First-principles data

Crystal, System, Method, Remark, Result
aqueous Al-N scission with OH⁻ as the etching species (Al(OH)2(H2O)-NHAl(OH)2(H2O) cluster for AlN), "3 further explicit waters, etchant at 1 mol/L, hydrolysis", LC-ωPBE-D3(BJ)/SMD//B3LYP-D4, "this method missed its lab check; includes the metal's uptake of water; the metal may hold too few waters; forms with a further bridge, which can be much lower, were left out", free energy of the pre-reaction complex with respect to the isolated reactants at 25 °C -49.3 kJ mol⁻¹; relative Gibbs free energy of the Al–N cleavage TS at 25 °C (separated reactants = 0) 5.5 kJ mol⁻¹; ΔG of the product complex vs. separated reactants (25 °C) -76.8 kJ mol⁻¹
"splitting of the Zn(OH)(H2O)2-OIn(OH)2(H2O) cluster at its Zn-O linkage by HF2⁻ in aqueous medium (model for IGZO, ITO and other In, Ga, Zn or Sn oxides)", "3 further explicit waters, etchant at 1 mol/L, a path on which the metal first binds the new group", LC-ωPBE-D3(BJ)/SMD//B3LYP-D4, "this method missed its lab check; includes the metal's uptake of water; the metal may hold too few waters; forms with a further bridge, which can be much lower, were left out", "free energy of the pre-reaction complex with respect to the isolated reactants at 25 °C -15.1 kJ mol⁻¹; ΔG‡(TS1) vs. separated reactants (Zn–F formation, 25 °C) 14.2 kJ mol⁻¹; Gibbs free energy of the first intermediate (bond intact, new non-water ligand on the metal) relative to the separated reactants at 25 °C -30.1 kJ mol⁻¹; G(TS2) − ΣG(isolated reactants) for the Zn–F bond-forming step at 25 °C -13.0 kJ mol⁻¹; free energy of intermediate 2, with the bond unbroken and a new non-aqua ligand on the metal centre, relative to the isolated reactants at 25 °C -23.6 kJ mol⁻¹; free energy of the third transition state (Zn-O bond breaking) with respect to the isolated reactants at 25 °C 8.9 kJ mol⁻¹"
Nb-N cleavage by aqueous OH⁻ etchant on surface-oxidized Nb nitride (surface cluster model NbO(OH)2-NHNbO(OH)2), "3 further explicit waters, etchant at 1 mol/L, hydrolysis", LC-ωPBE-D3(BJ)/SMD//B3LYP-D4, "this method missed its lab check; includes the metal's uptake of water; the metal may hold too few waters; forms with a further bridge, which can be much lower, were left out", free energy of the pre-reaction complex with respect to the isolated reactants at 25 °C -120.2 kJ mol⁻¹; relative Gibbs free energy of the Nb–N cleavage TS at 25 °C (separated reactants = 0) -63.3 kJ mol⁻¹; ΔG of the product complex vs. separated reactants (25 °C) -149.8 kJ mol⁻¹
the aqueous cleavage of the Si-Si bond of SiH2(OH)-SiH2SiH3 (a cluster model of silicon) by OH⁻, "3 further explicit waters, etchant at 1 mol/L, associative path", DLPNO-CCSD(T)/CBS//B3LYP-D4 plus ωB97M-V/SMD solvation, this method missed its lab check, "free energy of the pre-reaction complex with respect to the isolated reactants at 25 °C -17.6 kJ mol⁻¹; ΔG‡(TS1) vs. separated reactants (Si–O formation, 25 °C) 37.2 kJ mol⁻¹; Gibbs energy change from the separated reactants to the first intermediate (adduct) at 25 °C 16.3 kJ mol⁻¹; ΔG of the second intermediate vs. separated reactants (bond broken, new group bound to the center, 25 °C) -15.8 kJ mol⁻¹; ΔG(TS3, H transfer) vs. separated reactants at 25 °C -4.4 kJ mol⁻¹; ΔG of the product complex vs. separated reactants (25 °C) -102.3 kJ mol⁻¹"
the aqueous cleavage of the Si-Ge bond of Si(GeH3)(OH)2-GeH3 (a cluster model of SiGe) by H2F3⁻, "3 further explicit waters, etchant at 1 mol/L, associative path", LC-ωPBE-D3(BJ)/SMD//B3LYP-D4, this method missed its lab check, "free energy of the pre-reaction complex with respect to the isolated reactants at 25 °C 16.2 kJ mol⁻¹; Gibbs free energy of the first transition state (Si-F bond formation and H transfer) relative to the separated reactants at 25 °C 51.7 kJ mol⁻¹; Gibbs energy change from the separated reactants to the first intermediate (adduct) at 25 °C 29.8 kJ mol⁻¹; G(TS2, 2 H transfers) − G(separated reactants) at 25 °C 42.4 kJ mol⁻¹; Gibbs energy ΔG of the 2nd intermediate (addition complex) relative to the infinitely separated reactants at 25 °C 40.1 kJ mol⁻¹; free energy of the third transition state (Si-Ge bond breaking) with respect to the isolated reactants at 25 °C 58.7 kJ mol⁻¹"
Ge-O bond breaking by H3PO4(aq) in GeO2 modeled as a Ge(OH)3-OGe(OH)3 cluster, "3 further explicit waters, etchant at 1 mol/L, associative path", ωB97M-V/SMD//B3LYP-D4, this method missed its lab check, "free energy of the pre-reaction complex with respect to the isolated reactants at 25 °C 6.2 kJ mol⁻¹; ΔG‡(TS1) vs. separated reactants (Ge–O formation, 25 °C) 23.1 kJ mol⁻¹; relative Gibbs energy of the intermediate adduct (25 °C, separated reactants taken as zero) 18.7 kJ mol⁻¹; ΔG(separated reactants → TS2) for Ge–O bond cleavage with transfer of hydrogen at 25 °C 39.0 kJ mol⁻¹; ΔG of the product complex vs. separated reactants (25 °C) 20.4 kJ mol⁻¹"
wet-chemical scission of the hafnium silicate model compound Hf(OH)3–OSi(OH)3 at its Hf–O linkage by HF combined with H3O⁺ in aqueous medium, "3 further explicit waters, etchant at 1 mol/L, its parts already together, a path on which the metal first binds the new group", r2SCAN-D4/SMD//B3LYP-D4, "this method missed its lab check; includes the metal's uptake of water; the metal may hold too few waters; forms with a further bridge, which can be much lower, were left out", "free energy of the pre-reaction complex with respect to the isolated reactants at 25 °C -85.0 kJ mol⁻¹; ΔG‡(TS1) vs. separated reactants (Hf–F formation, 25 °C) -56.1 kJ mol⁻¹; Gibbs free energy of the first intermediate (bond intact, new non-water ligand on the metal) relative to the separated reactants at 25 °C -123.0 kJ mol⁻¹; ΔG(separated reactants → TS2) at 25 °C (H transfer) -87.1 kJ mol⁻¹; free energy of intermediate 2, with the bond unbroken and a new non-aqua ligand on the metal centre, relative to the isolated reactants at 25 °C -86.4 kJ mol⁻¹; free energy of the third transition state (Hf-O bond breaking) with respect to the isolated reactants at 25 °C -62.9 kJ mol⁻¹"
the aqueous cleavage of the Si-O bond of Si(OH)2(O⁻)-OSiH3 (a cluster model of SiO2 in an alkali) by HF2⁻, "3 further explicit waters, etchant at 1 mol/L, associative path", ωB97M-V/C-PCM//B3LYP-D4, this method missed its lab check; continuum solvation is poor at so high a charge, "free energy of the pre-reaction complex with respect to the isolated reactants at 25 °C -43.8 kJ mol⁻¹; ΔG‡(TS1) vs. separated reactants (Si–F formation, 25 °C) -3.2 kJ mol⁻¹; relative Gibbs energy of the intermediate adduct (25 °C, separated reactants taken as zero) -19.5 kJ mol⁻¹; relative free energy of TS2 at 25 °C (Si-O cleavage, separated reactants taken as zero) 13.8 kJ mol⁻¹; ΔG of the product complex vs. separated reactants (25 °C) -28.1 kJ mol⁻¹"
oxidative attack of aqueous HO2⁻ on the Si–H bond of SiF3-H, "3 further explicit waters, etchant at 1 mol/L, multistep oxidation", ωB97M-V/SMD//B3LYP-D4, this method missed its lab check, "free energy of the pre-reaction complex with respect to the isolated reactants at 25 °C 16.4 kJ mol⁻¹; relative Gibbs energy of the intermediate adduct (25 °C, separated reactants taken as zero) -61.8 kJ mol⁻¹; ΔG of the product complex vs. separated reactants (25 °C) -518.8 kJ mol⁻¹"
aqueous cleavage of the Si-O bond of Si(OSiH3)2(SiH3)-OSiH3 (a cluster model of silicon's native oxide) by OH⁻, "3 further explicit waters, etchant at 1 mol/L, associative path", LC-ωPBE-D3(BJ)/SMD//B3LYP-D4, this method missed its lab check, "free energy of the pre-reaction complex with respect to the isolated reactants at 25 °C 43.3 kJ mol⁻¹; ΔG‡(TS1) vs. separated reactants (Si–O formation, 25 °C) 51.0 kJ mol⁻¹; relative Gibbs energy of the intermediate adduct (25 °C, separated reactants taken as zero) 9.0 kJ mol⁻¹; relative free energy of TS2 at 25 °C (Si-O cleavage, separated reactants taken as zero) 32.7 kJ mol⁻¹; ΔG of the product complex vs. separated reactants (25 °C) -7.2 kJ mol⁻¹"
"aqueous-phase, H2PO4⁻-mediated Si–N hydrolysis of the SiN_x cluster model Si(NHSiH3)2(NH2)-NH2", "3 further explicit waters, etchant at 1 mol/L, associative path", ωB97M-V/SMD//B3LYP-D4, this method missed its lab check, "free energy of the pre-reaction complex with respect to the isolated reactants at 25 °C 22.4 kJ mol⁻¹; ΔG‡(TS1) vs. separated reactants (Si–O formation, 25 °C) 33.7 kJ mol⁻¹; Gibbs energy change from the separated reactants to the first intermediate (adduct) at 25 °C -11.9 kJ mol⁻¹; ΔG(separated reactants → TS2) at 25 °C (H transfer) 28.8 kJ mol⁻¹; Gibbs energy ΔG of the 2nd intermediate (addition complex) relative to the infinitely separated reactants at 25 °C -23.8 kJ mol⁻¹; Gibbs free energy of TS3 (Si-O bond formation) relative to the separated reactants at 25 °C 18.6 kJ mol⁻¹"
OH⁻ attack on SiCl3-Cl in water leading to Si–Cl cleavage, "3 further explicit waters, etchant at 1 mol/L, associative path", PBE0-D3(BJ)/SMD//B3LYP-D4, this method missed its lab check, "free energy of the pre-reaction complex with respect to the isolated reactants at 25 °C 33.9 kJ mol⁻¹; Gibbs free energy of the first transition state (Si-O bond formation and H transfer) relative to the separated reactants at 25 °C 55.8 kJ mol⁻¹; relative Gibbs energy of the intermediate adduct (25 °C, separated reactants taken as zero) -86.2 kJ mol⁻¹; relative free energy of TS2 at 25 °C (Si-Cl cleavage, separated reactants taken as zero) -82.4 kJ mol⁻¹; ΔG of the product complex vs. separated reactants (25 °C) -122.3 kJ mol⁻¹"
Ge–N bond breaking by acid (H3O⁺) hydrolysis at an oxidized germanium nitride surface in water (cluster model: Ge(OH)3-NH2), "3 further explicit waters, etchant at 1 mol/L, associative path", r2SCAN-D4/SMD//B3LYP-D4, this method missed its lab check, "free energy of the pre-reaction complex with respect to the isolated reactants at 25 °C -15.6 kJ mol⁻¹; ΔG‡(TS1) vs. separated reactants (Ge–O formation, 25 °C) -6.3 kJ mol⁻¹; Gibbs energy change from the separated reactants to the first intermediate (adduct) at 25 °C -33.1 kJ mol⁻¹; Gibbs energy ΔG of the 2nd intermediate (addition complex) relative to the infinitely separated reactants at 25 °C -19.7 kJ mol⁻¹; free energy of the third transition state (Ge-N bond breaking) with respect to the isolated reactants at 25 °C 11.9 kJ mol⁻¹; ΔG of the product complex vs. separated reactants (25 °C) -54.4 kJ mol⁻¹"
"aqueous cleavage of the Sn-O bond of Sn(OH)3-OGa(OH)2(H2O) (a cluster model of an oxide of In, Ga, Zn or Sn, such as IGZO or ITO) by HF with H3O⁺", "3 further explicit waters, etchant at 1 mol/L, its parts already together, a path on which the metal first binds the new group", ωB97M-V/C-PCM//B3LYP-D4, "this method missed its lab check; includes the metal's uptake of water; the metal may hold too few waters; forms with a further bridge, which can be much lower, were left out", "free energy of the pre-reaction complex with respect to the isolated reactants at 25 °C -85.4 kJ mol⁻¹; ΔG‡(TS1) vs. separated reactants (Sn–F formation, 25 °C) -59.6 kJ mol⁻¹; Gibbs free energy of the first intermediate (bond intact, new non-water ligand on the metal) relative to the separated reactants at 25 °C -132.9 kJ mol⁻¹; free energy of intermediate 2, with the bond unbroken and a new non-aqua ligand on the metal centre, relative to the isolated reactants at 25 °C -63.8 kJ mol⁻¹; free energy of the third transition state (Sn-O bond breaking) with respect to the isolated reactants at 25 °C -61.3 kJ mol⁻¹; ΔG of the product complex vs. separated reactants (25 °C) -124.6 kJ mol⁻¹"
the aqueous cleavage of the Si-O bond of Si(C3H7)(OH)2-OSiH3 (a cluster model of a low-k film or a silane's monolayer) by water (helped by H3PO4), "3 further explicit waters, etchant at 1 mol/L, associative path", LC-ωPBE-D3(BJ)/SMD//B3LYP-D4, this method missed its lab check, "free energy of the pre-reaction complex with respect to the isolated reactants at 25 °C 29.4 kJ mol⁻¹; ΔG‡(TS1) vs. separated reactants (Si–O formation, 25 °C) 86.4 kJ mol⁻¹; relative Gibbs energy of the intermediate adduct (25 °C, separated reactants taken as zero) 80.4 kJ mol⁻¹; free energy at 25 °C of the transition state TS2 for Si–O cleavage with 2-fold H transfer relative to the reactants at infinite separation 90.0 kJ mol⁻¹; ΔG of the product complex vs. separated reactants (25 °C) 45.2 kJ mol⁻¹"
aqueous cleavage of the Si-O bond of Si(OH)2-O in the ring Si(OH)2O(Si(OH)2O)2 (a cluster model of strained SiO2) by OH⁻, "3 further explicit waters, etchant at 1 mol/L, associative path", ωB97M-V/SMD//B3LYP-D4, this method missed its lab check, "free energy of the pre-reaction complex with respect to the isolated reactants at 25 °C -36.4 kJ mol⁻¹; ΔG(separated reactants → TS1) for Si-O formation with 2 H transfers at 25 °C 20.9 kJ mol⁻¹; relative Gibbs energy of the intermediate adduct (25 °C, separated reactants taken as zero) -17.4 kJ mol⁻¹; relative free energy of TS2 at 25 °C (Si-O cleavage, separated reactants taken as zero) 8.1 kJ mol⁻¹; ΔG of the product complex vs. separated reactants (25 °C) -28.4 kJ mol⁻¹"
cleavage of the Si-O bond in the hydrogen silsesquioxane model cluster SiH2(OH)-OSiH3 by aqueous HF, "3 further explicit waters, etchant at 1 mol/L, associative path", ωB97M-V/SMD//B3LYP-D4, this method missed its lab check, free energy of the pre-reaction complex with respect to the isolated reactants at 25 °C 22.1 kJ mol⁻¹; ΔG(separated reactants → TS1) for Si-F formation with 2 H transfers at 25 °C 47.2 kJ mol⁻¹; Gibbs energy change from the separated reactants to the first intermediate (adduct) at 25 °C 42.3 kJ mol⁻¹; Gibbs energy ΔG of the 2nd intermediate (addition complex) relative to the infinitely separated reactants at 25 °C 29.9 kJ mol⁻¹; ΔG of the product complex vs. separated reactants (25 °C) 17.7 kJ mol⁻¹
aqueous-phase B–F bond scission of [B(OH)3-F]⁻ by OH⁻, "3 further explicit waters, etchant at 1 mol/L, dissociative path", ωB97M-V/C-PCM//B3LYP-D4, this method missed its lab check; continuum solvation is poor at so high a charge, "free energy of the pre-reaction complex with respect to the isolated reactants at 25 °C 31.2 kJ mol⁻¹; Gibbs energy of the first transition state relative to the separated reactants (B-F breaks, 25 °C) 50.1 kJ/mol; Gibbs energy of the reaction intermediate referenced to the infinitely separated reactants (after bond scission, with no group in its place, 25 °C) 12.0 kJ mol⁻¹; free energy of the second transition state (B–O bond formation and hydrogen transfer) with respect to the isolated reactants at 25 °C 51.9 kJ mol⁻¹; ΔG of the product complex vs. separated reactants (25 °C) -2.3 kJ mol⁻¹"
the aqueous cleavage of the Sc-O bond of Sc(OH)F(H2O)-OSc(OH)2(H2O) (a cluster model of Sc2O3) by HCl, "3 further explicit waters, etchant at 1 mol/L, its parts already together, a path on which the metal first binds the new group", r2SCAN-D4/SMD//B3LYP-D4, "this method missed its lab check; includes the metal's uptake of water; the metal may hold too few waters; forms with a further bridge, which can be much lower, were left out", "free energy of the pre-reaction complex with respect to the isolated reactants at 25 °C -118.3 kJ mol⁻¹; Gibbs free energy of the first intermediate (bond intact, new non-water ligand on the metal) relative to the separated reactants at 25 °C -106.6 kJ mol⁻¹; G(TS2, 2 H transfers) − G(separated reactants) at 25 °C -73.9 kJ mol⁻¹; free energy of intermediate 2, with the bond unbroken and a new non-aqua ligand on the metal centre, relative to the isolated reactants at 25 °C -73.9 kJ mol⁻¹; free energy of the third transition state (Sc-O bond breaking) with respect to the isolated reactants at 25 °C -67.8 kJ mol⁻¹; ΔG of the product complex vs. separated reactants (25 °C) -98.2 kJ mol⁻¹"
the aqueous cleavage of the Si-N bond of Si(NH2)3-NHCH3 (a cluster model of SiCN) by water (helped by H3PO4), "3 further explicit waters, etchant at 1 mol/L, associative path", PBE0-D3(BJ)/SMD//B3LYP-D4, this method missed its lab check, "free energy of the pre-reaction complex with respect to the isolated reactants at 25 °C -37.6 kJ mol⁻¹; ΔG‡(TS1) vs. separated reactants (Si–O formation, 25 °C) -7.0 kJ mol⁻¹; Gibbs energy change from the separated reactants to the first intermediate (adduct) at 25 °C -38.0 kJ mol⁻¹; G(TS2, 2 H transfers) − G(separated reactants) at 25 °C -37.3 kJ mol⁻¹; Gibbs energy ΔG of the 2nd intermediate (addition complex) relative to the infinitely separated reactants at 25 °C -90.4 kJ mol⁻¹; free energy of the third transition state (Si-N bond breaking) with respect to the isolated reactants at 25 °C -47.5 kJ mol⁻¹"
aqueous oxidation of the Si-Si bond of SiH2-SiH2 in the ring SiH2(SiH2)3 (a cluster model of amorphous silicon) by H2O2, "3 further explicit waters, etchant at 1 mol/L, one-step oxidation", PBE0-D3(BJ)/SMD//B3LYP-D4, this method missed its lab check, "free energy of the pre-reaction complex with respect to the isolated reactants at 25 °C 30.3 kJ mol⁻¹; Gibbs energy of the transition state relative to the separated reactants (2 Si-O bonds form, Si-Si breaks, O-O breaks and 3 H transfers, 25 °C) 99.4 kJ/mol; ΔG of the product complex vs. separated reactants (25 °C) -483.8 kJ mol⁻¹"
oxidation of the Ge–Si bond in the SiGe cluster model GeH(SiH3)2-SiH3 by H2O2 in aqueous solution, "3 further explicit waters, etchant at 1 mol/L, one-step oxidation", LC-ωPBE-D3(BJ)/SMD//B3LYP-D4, this method missed its lab check, "free energy of the pre-reaction complex with respect to the isolated reactants at 25 °C 31.3 kJ mol⁻¹; Gibbs energy of the transition state relative to the separated reactants (Ge-O forms, Si-O forms, Ge-Si breaks, O-O breaks and 4 H transfers, 25 °C) 148.4 kJ/mol; ΔG of the product complex vs. separated reactants (25 °C) -382.1 kJ mol⁻¹"
"breaking of the In-O bond in a cluster model of In2O3, In(OH)2(H2O)-OIn(OH)2(H2O), by aqueous H2O2 along a pathway that preserves the latter's O-O bond", "3 further explicit waters, etchant at 1 mol/L, a path on which the metal first binds the new group", ωB97M-V/SMD//B3LYP-D4, "this method missed its lab check; includes the metal's uptake of water; the metal may hold too few waters; forms with a further bridge, which can be much lower, were left out", "free energy of the pre-reaction complex with respect to the isolated reactants at 25 °C -32.1 kJ mol⁻¹; ΔG‡(TS1) vs. separated reactants (In–O formation, 25 °C) -17.7 kJ mol⁻¹; Gibbs free energy of the first intermediate (bond intact, new non-water ligand on the metal) relative to the separated reactants at 25 °C -30.5 kJ mol⁻¹; G(TS2, 2 H transfers) − G(separated reactants) at 25 °C -20.1 kJ mol⁻¹; free energy of intermediate 2, with the bond unbroken and a new non-aqua ligand on the metal centre, relative to the isolated reactants at 25 °C -39.2 kJ mol⁻¹; free energy of the third transition state (In-O bond breaking) with respect to the isolated reactants at 25 °C 4.4 kJ mol⁻¹"
Mo–O bond cleavage in MoO2(OH)-OMoO2OH (a cluster model of MoO3) by aqueous NH2OH attacking through its O atom, "3 further explicit waters, etchant at 1 mol/L, a path on which the metal first binds the new group", ωB97M-V/C-PCM//B3LYP-D4, "this method missed its lab check; includes the metal's uptake of water; the metal may hold too few waters; forms with a further bridge, which can be much lower, were left out", free energy of the pre-reaction complex with respect to the isolated reactants at 25 °C -32.3 kJ mol⁻¹; Gibbs free energy of the first transition state (Mo-O bond formation and H transfer) relative to the separated reactants at 25 °C -7.5 kJ mol⁻¹; Gibbs free energy change from the separated reactants to the bond-intact intermediate bearing a new non-water ligand on the metal center at 25 °C -22.1 kJ mol⁻¹; ΔG of the product complex vs. separated reactants (25 °C) 21.7 kJ mol⁻¹